DFT results

* Al(CH3)3* dissociation into Al(CH3)2* and CH3* on Br-precovered Mo(110) (5.3 Br/nm²), 1.12 nm² cell: harmonic transition-state theory on optB88-vdW//rev-vdW-DF2 (remark: the same calculation in rev-vdW-DF2 missed its lab check on clean surfaces' barriers; the layer rearranges into a higher form than its reference, and a lower one may exist; may be too fast, as any rise to the separated fragments isn't counted) log10 of the reaction probability per collision from the gas (300 °C, if the layer doesn't block it) -0.2